- triclinic C₄H₈N₃O₄P (space group P1): rVV10 (remark: doubtful) hole mass (harmonic mean over directions) 5.365 m_e